Relaxed structures from a DFT study of the reaction Ge-O-H* + GaMe3 → Ge-O-GaMe2* + CH4 (next cycle's ligand exchange; following O-H* + GeCl4 → O-GeCl3* + HCl and then O-GeCl3* + H2O → O-GeCl2(OH)* + HCl and then O-GeCl2(OH)* + H2O → O-GeCl(OH)2* + HCl and then O-GeCl(OH)2* + H2O → O-Ge(OH)3* + HCl; the grafted Ge is bonded to one O of the surface) on α-cristobalite SiO2(101) with 4.9 single silanols per nm²

They can include metastable forms, forms that only their symmetry keeps from distorting, and reference structures, such as a clean host or a free molecule. Many lattices were held, and may come from another functional. Learned potentials proposed many of the starting structures, and made any amorphous part.

A slab (1 Ge, 18 H, 67 O and 32 Si atoms), relaxed in r2SCAN+rVV10 with the first 40 atoms held:
118
Lattice="12.8567 0 0 -2.0524 12.6918 0 0 0 27.5" pbc="T T F"
H 7.08 2.814 6
H 3.353 5.987 6
H -0.375 9.16 6
H 8.755 12.333 6
H 1.73 0.184 6.474
H 10.859 3.357 6.474
H 7.132 6.53 6.474
H 3.405 9.703 6.474
O 5.86 1.102 7.332
O 2.133 4.275 7.332
O 11.262 7.448 7.332
O 7.535 10.621 7.332
Si 6.589 2.542 7.355
Si 2.862 5.715 7.355
Si -0.866 8.888 7.355
Si 8.264 12.061 7.355
Si 2.254 0.294 7.843
O 9.266 0.518 7.774
Si 11.383 3.467 7.843
O 5.539 3.691 7.774
Si 7.656 6.64 7.843
O 1.812 6.864 7.774
Si 3.929 9.813 7.843
O 10.942 10.037 7.774
O 0 2.816 7.898
O 9.129 5.989 7.898
O 5.402 9.162 7.898
O 1.675 12.335 7.898
Si 5.232 0.017 8.345
O 2.383 1.84 8.29
Si 1.505 3.19 8.345
O 11.512 5.013 8.29
Si 10.634 6.363 8.345
O 7.785 8.186 8.29
Si 6.907 9.536 8.345
O 4.058 11.358 8.29
O 7.806 2.577 8.414
O 4.078 5.75 8.414
O 0.351 8.923 8.414
O 9.48 12.096 8.414
Si 5.384 4.897 8.846
Si 10.774 11.237 8.849
Si 9.105 1.718 8.851
O 10.41 2.671 8.867
O 6.682 5.854 8.864
Si 1.651 8.063 8.853
O 2.951 9.024 8.866
O -0.773 12.188 8.87
O 1.541 3.793 9.845
O 10.686 7.022 9.814
O 6.94 10.207 9.812
O 5.208 0.61 9.852
O 8.889 1.147 10.347
O 5.235 4.324 10.346
O 1.477 7.458 10.341
O 10.522 10.649 10.329
O 9.326 5.286 11.209
O 5.48 8.544 11.19
O 0.167 2.129 11.347
Si 0.924 3.557 11.316
Si 10.048 6.734 11.261
Si 6.293 9.941 11.26
Si 4.634 0.442 11.351
O 1.768 11.745 11.493
O -0.112 4.755 11.642
O 8.983 7.893 11.614
O 5.283 11.139 11.649
O 3.665 1.684 11.712
Si 11.078 10.788 11.84
Si 9.462 1.321 11.853
Si 5.775 4.587 11.851
Si 1.989 7.668 11.865
O -0.306 10.137 11.918
O 10.927 0.664 11.968
O 7.232 3.939 12.095
O 3.469 7.059 12.087
O 5.907 6.158 12.195
O 2.102 9.238 12.218
O 9.602 2.878 12.259
Si 5.003 7.49 12.331
O -1.622 12.338 12.277
O 5.869 0.501 12.397
Si 12.447 1.024 12.386
O 2.093 3.632 12.436
Si 8.787 4.269 12.357
O 11.217 6.782 12.378
O 7.466 9.92 12.372
Si 1.178 10.547 12.411
Si 8.766 9.033 12.746
Si 3.465 2.864 12.809
O 4.719 3.873 12.834
Si -0.331 5.91 12.758
O 0.958 6.882 12.836
O 10.062 9.999 12.827
Si 5.101 12.288 12.772
O 8.453 0.549 12.856
O 9.01 4.964 13.815
O 5.205 8.184 13.794
O 12.567 1.624 13.888
O 1.178 10.917 13.97
H 9.917 4.927 14.156
O -0.71 5.234 14.193
H 6.104 8.143 14.152
O 8.394 8.334 14.17
O 4.782 11.622 14.23
O 3.288 2.287 14.318
H 8.754 7.454 14.334
H 4.913 10.669 14.317
H 0.152 1.043 14.53
H -0.229 4.441 14.453
H 4.028 1.766 14.698
H 2.129 1.198 15.01
H 3.301 12.423 15.131
O 1.765 0.358 15.373
Ge 1.05 11.91 15.386
O 4.567 0.205 15.472
O 0.848 10.764 16.684
H 0.512 11.189 17.481

A slab (2 C, 1 Ga, 1 Ge, 23 H, 67 O and 32 Si atoms), relaxed in r2SCAN+rVV10 with the first 40 atoms held:
126
Lattice="12.8567 0 0 -2.0524 12.6918 0 0 0 27.5" pbc="T T F"
H 7.08 2.814 6
H 3.353 5.987 6
H -0.375 9.16 6
H 8.755 12.333 6
H 1.73 0.184 6.474
H 10.859 3.357 6.474
H 7.132 6.53 6.474
H 3.405 9.703 6.474
O 5.86 1.102 7.332
O 2.133 4.275 7.332
O 11.262 7.448 7.332
O 7.535 10.621 7.332
Si 6.589 2.542 7.355
Si 2.862 5.715 7.355
Si -0.866 8.888 7.355
Si 8.264 12.061 7.355
Si 2.254 0.294 7.843
O 9.266 0.518 7.774
Si 11.383 3.467 7.843
O 5.539 3.691 7.774
Si 7.656 6.64 7.843
O 1.812 6.864 7.774
Si 3.929 9.813 7.843
O 10.942 10.037 7.774
O 0 2.816 7.898
O 9.129 5.989 7.898
O 5.402 9.162 7.898
O 1.675 12.335 7.898
Si 5.232 0.017 8.345
O 2.383 1.84 8.29
Si 1.505 3.19 8.345
O 11.512 5.013 8.29
Si 10.634 6.363 8.345
O 7.785 8.186 8.29
Si 6.907 9.536 8.345
O 4.058 11.358 8.29
O 7.806 2.577 8.414
O 4.078 5.75 8.414
O 0.351 8.923 8.414
O 9.48 12.096 8.414
Si 9.104 1.72 8.848
Si 5.383 4.897 8.849
Si 10.773 11.236 8.849
O 10.411 2.67 8.868
O 6.682 5.853 8.862
Si 1.65 8.064 8.855
O 2.952 9.023 8.866
O -0.774 12.186 8.87
O 1.549 3.8 9.84
O 10.688 7.019 9.815
O 6.959 10.205 9.811
O 5.199 0.599 9.858
O 8.878 1.153 10.343
O 1.475 7.472 10.349
O 10.507 10.641 10.324
O 5.236 4.337 10.356
O 9.348 5.266 11.21
O 5.512 8.51 11.169
O 0.212 2.116 11.345
Si 0.95 3.554 11.317
Si 10.062 6.719 11.263
Si 6.315 9.91 11.25
Si 4.643 0.431 11.367
O 1.786 11.734 11.532
O -0.103 4.738 11.648
O 8.988 7.869 11.624
O 5.282 11.094 11.631
O 3.689 1.674 11.747
Si 9.485 1.315 11.836
Si 11.084 10.774 11.828
O 10.952 0.666 11.909
Si 5.779 4.581 11.865
Si 1.987 7.673 11.876
O -0.301 10.12 11.875
O 7.241 3.938 12.089
O 3.473 7.068 12.076
O 5.908 6.15 12.234
O 9.604 2.863 12.279
Si 5.006 7.486 12.325
O 2.096 9.235 12.261
O -1.612 12.322 12.265
O 5.91 0.481 12.382
Si 12.464 1.013 12.369
O 2.124 3.645 12.427
Si 8.796 4.259 12.361
O 11.232 6.771 12.378
O 7.48 9.902 12.37
Si 1.158 10.543 12.439
Si 8.781 9.015 12.75
Si 5.14 12.269 12.722
O 8.5 0.502 12.836
Si 3.475 2.855 12.844
Si -0.32 5.893 12.763
O 0.968 6.867 12.843
O 10.076 9.982 12.825
O 4.739 3.859 12.854
O 9.012 4.966 13.815
O 5.192 8.23 13.77
O 12.531 1.597 13.878
O 1.068 10.905 13.992
H 6.083 8.178 14.149
H 9.914 4.922 14.167
O -0.706 5.221 14.197
O 8.411 8.322 14.178
H 4.846 10.582 14.208
O 4.891 11.551 14.195
O 3.268 2.303 14.346
H 8.734 7.423 14.32
H 0.151 1.025 14.508
H -0.237 4.42 14.458
H 3.948 1.683 14.735
H 6.902 2.066 14.796
H 2.038 1.202 15.006
O 1.675 0.336 15.294
O 4.509 0.264 15.393
Ge 1.038 11.97 15.39
H 8.304 1.435 15.68
C 7.222 1.578 15.721
Ga 4.218 12.589 15.969
H 6.996 2.256 16.547
H 3.731 10.218 16.757
O 0.941 10.943 16.803
H 0.08 10.518 16.882
C 4.299 11.059 17.167
H 5.331 10.743 17.33
H 3.857 11.304 18.135

A slab (2 C, 1 Ga, 1 Ge, 23 H, 67 O and 32 Si atoms), relaxed in r2SCAN+rVV10 with the first 40 atoms held:
126
Lattice="12.8567 0 0 -2.0524 12.6918 0 0 0 27.5" pbc="T T F"
H 7.08 2.814 6
H 3.353 5.987 6
H -0.375 9.16 6
H 8.755 12.333 6
H 1.73 0.184 6.474
H 10.859 3.357 6.474
H 7.132 6.53 6.474
H 3.405 9.703 6.474
O 5.86 1.102 7.332
O 2.133 4.275 7.332
O 11.262 7.448 7.332
O 7.535 10.621 7.332
Si 6.589 2.542 7.355
Si 2.862 5.715 7.355
Si -0.866 8.888 7.355
Si 8.264 12.061 7.355
Si 2.254 0.294 7.843
O 9.266 0.518 7.774
Si 11.383 3.467 7.843
O 5.539 3.691 7.774
Si 7.656 6.64 7.843
O 1.812 6.864 7.774
Si 3.929 9.813 7.843
O 10.942 10.037 7.774
O 0 2.816 7.898
O 9.129 5.989 7.898
O 5.402 9.162 7.898
O 1.675 12.335 7.898
Si 5.232 0.017 8.345
O 2.383 1.84 8.29
Si 1.505 3.19 8.345
O 11.512 5.013 8.29
Si 10.634 6.363 8.345
O 7.785 8.186 8.29
Si 6.907 9.536 8.345
O 4.058 11.358 8.29
O 7.806 2.577 8.414
O 4.078 5.75 8.414
O 0.351 8.923 8.414
O 9.48 12.096 8.414
Si 9.105 1.72 8.848
Si 5.383 4.897 8.85
Si 10.773 11.236 8.849
O 10.411 2.671 8.868
O 6.682 5.854 8.863
Si 1.65 8.064 8.854
O 2.952 9.024 8.866
O -0.773 12.186 8.87
O 1.548 3.802 9.839
O 10.685 7.02 9.816
O 6.958 10.207 9.81
O 5.195 0.596 9.859
O 8.879 1.151 10.342
O 1.476 7.468 10.347
O 10.514 10.643 10.326
O 5.237 4.337 10.356
O 9.346 5.273 11.218
O 5.509 8.516 11.171
Si 6.312 9.916 11.249
O 0.212 2.123 11.35
Si 0.95 3.56 11.318
Si 10.06 6.725 11.267
Si 4.643 0.439 11.37
O -0.101 4.746 11.646
O 8.989 7.877 11.63
O 5.28 11.102 11.629
O 1.785 11.744 11.552
O 3.69 1.683 11.746
Si 9.489 1.316 11.834
Si 11.087 10.78 11.831
O 10.956 0.666 11.906
Si 5.782 4.583 11.864
Si 1.991 7.672 11.872
O -0.298 10.125 11.886
O 7.243 3.936 12.088
O 3.475 7.065 12.077
O 5.913 6.153 12.227
O 9.608 2.865 12.27
Si 5.009 7.486 12.324
O 2.103 9.236 12.251
O -1.607 12.328 12.265
O 5.915 0.496 12.379
Si 12.466 1.018 12.372
O 2.127 3.656 12.424
Si 8.797 4.258 12.363
O 11.233 6.777 12.379
O 7.476 9.911 12.369
Si 1.164 10.54 12.446
Si 5.14 12.278 12.719
O 8.504 0.506 12.836
Si 3.475 2.865 12.844
Si -0.319 5.9 12.763
O 0.97 6.875 12.845
Si 8.778 9.027 12.752
O 10.075 9.992 12.825
O 4.741 3.866 12.855
O 9.013 4.952 13.822
O 5.195 8.226 13.773
O 12.526 1.6 13.88
O 1.093 10.871 14.01
H 6.089 8.177 14.145
H 9.915 4.908 14.174
O -0.699 5.228 14.199
O 8.396 8.342 14.18
H 4.855 10.591 14.205
O 4.878 11.561 14.19
O 3.264 2.313 14.345
H 8.759 7.467 14.359
H 0.141 1.028 14.516
H -0.226 4.431 14.461
H 3.934 1.679 14.733
H 6.884 2.07 14.827
H 2.041 1.215 14.998
O 1.668 0.355 15.294
O 4.475 0.271 15.381
Ge 1.002 11.966 15.387
H 8.279 1.409 15.702
C 7.2 1.565 15.746
Ga 4.175 12.585 15.962
H 6.983 2.235 16.582
H 1.037 10.035 16.596
H 3.813 10.153 16.632
O 0.772 10.941 16.785
C 4.248 11.026 17.129
H 5.279 10.785 17.399
H 3.681 11.197 18.046

A slab (2 C, 1 Ga, 1 Ge, 23 H, 67 O and 32 Si atoms), relaxed in r2SCAN+rVV10 with the first 40 atoms held:
126
Lattice="12.8567 0 0 -2.0524 12.6918 0 0 0 27.5" pbc="T T F"
H 7.08 2.814 6
H 3.353 5.987 6
H -0.375 9.16 6
H 8.755 12.333 6
H 1.73 0.184 6.474
H 10.859 3.357 6.474
H 7.132 6.53 6.474
H 3.405 9.703 6.474
O 5.86 1.102 7.332
O 2.133 4.275 7.332
O 11.262 7.448 7.332
O 7.535 10.621 7.332
Si 6.589 2.542 7.355
Si 2.862 5.715 7.355
Si -0.866 8.888 7.355
Si 8.264 12.061 7.355
Si 2.254 0.294 7.843
O 9.266 0.518 7.774
Si 11.383 3.467 7.843
O 5.539 3.691 7.774
Si 7.656 6.64 7.843
O 1.812 6.864 7.774
Si 3.929 9.813 7.843
O 10.942 10.037 7.774
O 0 2.816 7.898
O 9.129 5.989 7.898
O 5.402 9.162 7.898
O 1.675 12.335 7.898
Si 5.232 0.017 8.345
O 2.383 1.84 8.29
Si 1.505 3.19 8.345
O 11.512 5.013 8.29
Si 10.634 6.363 8.345
O 7.785 8.186 8.29
Si 6.907 9.536 8.345
O 4.058 11.358 8.29
O 7.806 2.577 8.414
O 4.078 5.75 8.414
O 0.351 8.923 8.414
O 9.48 12.096 8.414
Si 10.775 11.237 8.849
Si 9.108 1.721 8.851
O 10.41 2.675 8.867
Si 5.381 4.895 8.854
O 6.681 5.852 8.863
Si 1.65 8.062 8.851
O 2.951 9.024 8.866
O -0.772 12.186 8.87
O 1.541 3.828 9.823
O 10.686 7.018 9.816
O 6.938 10.202 9.816
O 5.195 0.608 9.852
O 1.471 7.445 10.333
O 10.522 10.648 10.33
O 8.921 1.152 10.353
O 5.226 4.335 10.361
O 9.298 5.304 11.216
O 5.498 8.522 11.203
O 0.208 2.139 11.315
Si 0.937 3.583 11.297
Si 10.045 6.739 11.263
Si 6.301 9.924 11.265
Si 4.62 0.459 11.356
O 1.775 11.752 11.523
O -0.126 4.762 11.621
O 8.995 7.915 11.611
O 3.656 1.693 11.719
O 5.276 11.114 11.66
Si 11.088 10.804 11.837
Si 9.495 1.347 11.858
Si 5.749 4.568 11.879
Si 1.982 7.662 11.854
O -0.303 10.138 11.92
O 10.965 0.719 12.015
O 7.217 3.933 12.104
O 3.461 7.053 12.081
O 5.888 6.14 12.241
O 2.109 9.234 12.189
O 9.594 2.902 12.274
Si 4.992 7.478 12.341
O -1.596 12.354 12.252
O 5.889 0.518 12.369
Si 12.504 1.058 12.39
O 2.117 3.701 12.388
Si 8.765 4.285 12.365
O 11.207 6.775 12.388
O 7.472 9.926 12.38
Si 1.184 10.538 12.418
Si 8.781 9.047 12.749
Si 5.119 12.314 12.723
O 8.483 0.542 12.84
Si 3.424 2.855 12.845
Si -0.335 5.902 12.752
O 0.946 6.891 12.832
O 10.067 10.028 12.834
O 4.714 3.837 12.867
O 8.986 4.988 13.821
O 5.168 8.201 13.799
O -0.193 1.659 13.884
O 1.205 10.846 13.99
H 9.889 4.936 14.17
O -0.693 5.217 14.187
H 6.062 8.158 14.169
O 8.427 8.338 14.173
O 4.829 11.639 14.213
O 3.103 2.289 14.304
H 8.745 7.435 14.3
H 4.825 10.671 14.26
H 0.496 1.24 14.436
H -0.216 4.414 14.427
H 6.67 2.141 14.643
H 3.692 1.642 14.765
Ge 0.998 11.822 15.429
O -0.569 12.646 15.418
O 4.323 0.286 15.482
C 6.984 1.747 15.615
H 8.073 1.679 15.628
H -1.21 12.096 15.886
Ga 6.138 0.03 15.953
H 6.672 2.467 16.376
H 1.269 9.84 16.552
H 3.999 10.289 16.713
O 0.897 10.699 16.779
C 4.292 11.23 17.19
H 5.328 11.13 17.522
H 3.656 11.364 18.067

A slab (2 C, 1 Ga, 1 Ge, 23 H, 67 O and 32 Si atoms), relaxed in r2SCAN+rVV10 with the first 40 atoms held:
126
Lattice="12.8567 0 0 -2.0524 12.6918 0 0 0 27.5" pbc="T T F"
H 7.08 2.814 6
H 3.353 5.987 6
H -0.375 9.16 6
H 8.755 12.333 6
H 1.73 0.184 6.474
H 10.859 3.357 6.474
H 7.132 6.53 6.474
H 3.405 9.703 6.474
O 5.86 1.102 7.332
O 2.133 4.275 7.332
O 11.262 7.448 7.332
O 7.535 10.621 7.332
Si 6.589 2.542 7.355
Si 2.862 5.715 7.355
Si -0.866 8.888 7.355
Si 8.264 12.061 7.355
Si 2.254 0.294 7.843
O 9.266 0.518 7.774
Si 11.383 3.467 7.843
O 5.539 3.691 7.774
Si 7.656 6.64 7.843
O 1.812 6.864 7.774
Si 3.929 9.813 7.843
O 10.942 10.037 7.774
O 0 2.816 7.898
O 9.129 5.989 7.898
O 5.402 9.162 7.898
O 1.675 12.335 7.898
Si 5.232 0.017 8.345
O 2.383 1.84 8.29
Si 1.505 3.19 8.345
O 11.512 5.013 8.29
Si 10.634 6.363 8.345
O 7.785 8.186 8.29
Si 6.907 9.536 8.345
O 4.058 11.358 8.29
O 7.806 2.577 8.414
O 4.078 5.75 8.414
O 0.351 8.923 8.414
O 9.48 12.096 8.414
Si 9.104 1.719 8.848
Si 5.383 4.897 8.85
Si 10.773 11.236 8.848
O 10.411 2.67 8.868
O 6.682 5.854 8.863
Si 1.651 8.064 8.854
O 2.952 9.024 8.867
O -0.773 12.187 8.871
O 1.548 3.802 9.839
O 10.686 7.019 9.816
O 6.956 10.208 9.809
O 5.196 0.596 9.858
O 8.878 1.148 10.341
O 1.479 7.467 10.346
O 10.514 10.642 10.325
O 5.236 4.336 10.357
O 9.345 5.276 11.222
O 5.513 8.517 11.173
Si 0.951 3.564 11.319
Si 10.061 6.727 11.268
Si 6.314 9.918 11.251
Si 4.646 0.443 11.37
O 0.212 2.128 11.355
O -0.096 4.753 11.646
O 8.992 7.881 11.63
O 5.281 11.102 11.634
O 1.788 11.748 11.555
O 3.692 1.686 11.743
Si 9.491 1.315 11.831
Si 11.09 10.781 11.829
O 10.957 0.663 11.9
Si 5.782 4.582 11.865
Si 1.996 7.674 11.869
O -0.295 10.125 11.881
O 7.243 3.934 12.088
O 3.479 7.066 12.077
O 5.915 6.152 12.227
O 2.109 9.239 12.243
O 9.611 2.864 12.265
Si 5.013 7.486 12.325
O -1.602 12.33 12.259
O 5.918 0.5 12.378
Si 12.466 1.016 12.371
O 2.129 3.66 12.424
Si 8.797 4.256 12.364
O 11.234 6.779 12.381
O 7.481 9.916 12.368
Si 1.167 10.54 12.441
Si 5.142 12.281 12.722
O 8.508 0.506 12.837
Si 3.476 2.865 12.845
Si -0.315 5.906 12.764
O 0.972 6.883 12.844
Si 8.782 9.031 12.752
O 10.08 9.994 12.825
O 4.742 3.866 12.857
O 9.011 4.942 13.826
O 5.199 8.225 13.774
O 12.52 1.591 13.882
O 1.091 10.862 14.008
H 6.092 8.173 14.148
H 9.911 4.895 14.181
O -0.692 5.237 14.201
O 8.4 8.35 14.181
H 4.865 10.599 14.218
O 4.874 11.569 14.195
O 3.26 2.309 14.343
H 8.776 7.483 14.372
H 0.133 1.016 14.517
H -0.203 4.454 14.476
H 3.926 1.673 14.735
H 6.836 2.096 14.806
H 2.034 1.201 14.995
O 1.664 0.341 15.292
O 4.465 0.272 15.392
Ge 1.003 11.955 15.387
H 8.257 1.452 15.652
C 7.176 1.597 15.719
Ga 4.173 12.607 15.966
H 0.868 9.986 16.514
H 6.972 2.268 16.557
H 3.862 10.18 16.67
O 0.808 10.911 16.777
C 4.272 11.071 17.157
H 5.305 10.861 17.445
H 3.687 11.244 18.063

A slab (2 C, 1 Ga, 1 Ge, 23 H, 67 O and 32 Si atoms), relaxed in r2SCAN+rVV10 with the first 40 atoms held:
126
Lattice="12.8567 0 0 -2.0524 12.6918 0 0 0 27.5" pbc="T T F"
H 7.08 2.814 6
H 3.353 5.987 6
H -0.375 9.16 6
H 8.755 12.333 6
H 1.73 0.184 6.474
H 10.859 3.357 6.474
H 7.132 6.53 6.474
H 3.405 9.703 6.474
O 5.86 1.102 7.332
O 2.133 4.275 7.332
O 11.262 7.448 7.332
O 7.535 10.621 7.332
Si 6.589 2.542 7.355
Si 2.862 5.715 7.355
Si -0.866 8.888 7.355
Si 8.264 12.061 7.355
Si 2.254 0.294 7.843
O 9.266 0.518 7.774
Si 11.383 3.467 7.843
O 5.539 3.691 7.774
Si 7.656 6.64 7.843
O 1.812 6.864 7.774
Si 3.929 9.813 7.843
O 10.942 10.037 7.774
O 0 2.816 7.898
O 9.129 5.989 7.898
O 5.402 9.162 7.898
O 1.675 12.335 7.898
Si 5.232 0.017 8.345
O 2.383 1.84 8.29
Si 1.505 3.19 8.345
O 11.512 5.013 8.29
Si 10.634 6.363 8.345
O 7.785 8.186 8.29
Si 6.907 9.536 8.345
O 4.058 11.358 8.29
O 7.806 2.577 8.414
O 4.078 5.75 8.414
O 0.351 8.923 8.414
O 9.48 12.096 8.414
Si 9.105 1.718 8.849
Si 5.381 4.895 8.844
Si 1.649 8.064 8.848
Si 10.775 11.238 8.845
O 10.41 2.672 8.867
O 6.681 5.853 8.865
O 2.953 9.02 8.869
O -0.772 12.188 8.869
O 5.234 0.624 9.847
O 1.561 3.803 9.839
O 10.674 7.014 9.822
O 6.944 10.181 9.826
O 8.898 1.137 10.341
O 5.213 4.311 10.337
O 1.45 7.454 10.332
O 10.524 10.648 10.323
Si 4.666 0.414 11.342
O 0.189 2.127 11.317
Si 0.954 3.547 11.31
O 9.336 5.294 11.254
Si 10.066 6.737 11.289
O 5.543 8.517 11.265
Si 6.346 9.921 11.298
O 1.833 11.695 11.426
O 3.673 1.627 11.73
O -0.081 4.739 11.651
O 9.019 7.904 11.671
O 5.333 11.116 11.691
Si 9.496 1.314 11.836
Si 5.781 4.54 11.836
Si 1.996 7.643 11.841
Si -1.729 10.801 11.814
O 10.96 0.651 11.939
O -0.263 10.13 11.851
O 7.24 3.882 12.024
O 3.469 6.996 12.009
O 9.635 2.872 12.236
O 5.908 6.107 12.204
O 2.133 9.205 12.223
O -1.562 12.352 12.236
Si 4.994 7.432 12.327
O 5.889 0.467 12.403
Si 12.478 1.02 12.358
O 2.125 3.603 12.43
Si 8.778 4.238 12.353
O 11.258 6.766 12.384
O 7.528 9.912 12.399
Si 1.216 10.532 12.368
Si 3.482 2.816 12.818
O 4.747 3.815 12.834
Si -0.301 5.887 12.769
O 0.986 6.871 12.847
Si 8.852 9.061 12.8
O 10.138 10.038 12.836
Si 5.139 12.289 12.786
O 8.494 0.547 12.851
O 8.887 4.874 13.843
O 5.168 8.1 13.803
O 12.585 1.622 13.86
O 1.194 10.943 13.911
H 9.776 5 14.201
O -0.626 5.211 14.216
O 3.292 2.258 14.33
O 8.712 8.445 14.288
O 4.804 11.674 14.264
H -0.285 4.323 14.369
H 8.056 7.752 14.414
H 0.173 1.042 14.504
H 4.482 7.924 14.458
H 5.349 10.941 14.567
H 4.005 1.712 14.728
H 2.827 9.097 14.932
H 2.116 1.149 14.972
H 2.38 7.381 15.197
H 3.24 12.392 15.187
O 1.723 0.316 15.318
Ge 0.987 11.85 15.403
O 4.504 0.152 15.541
C 2.576 8.342 15.681
H 3.405 8.224 16.389
Ga 1.002 8.919 16.684
O 0.686 10.716 16.654
H -0.234 6.936 17.715
H -1.245 8.403 17.7
C -0.238 8.016 17.864
H 0.038 8.229 18.9
